PBEsol predicts that a sheet of CrNbTe4 (+4% biaxial strain in its plane) has a mean density of states in a window of roughly ±0.2 eV centred on E_F of 0.476 states/eV per atom, a spin polarisation near the Fermi level of 1.26 % and a largest single-site spin moment (m_max) of 2.636 μB. HSE06 gives B2S2Te (No. 109) (-1.2% uniaxial strain along [110]) a calculated E_g of 2.65 eV.